Calculated properties

compound & symmetry & system & functional & longest N bond length in the first coordination shell [Å] & ΔV/V_0 [%] \\
\hline
GaAlN₂ & Pmn2₁, No. 31 & pressurized to 2 GPa & DFT (PBEsol) & 1.948 & -0.997 \\